Calculated properties

Compound; System; Theory; Remark; ¹⁷O quadrupole coupling C_Q (eQV_zz/h) [MHz]
amorphous InGaZnO4 (cooled at 3 K/ps); O atom (bonded to 1 In, 1 Ga and 1 Zn at 1.82 to 2.05 Å), defect-free, quenched sample 7; LAK on r2SCAN geometries; "such values missed their lab check; a learned potential made the glass"; 4.38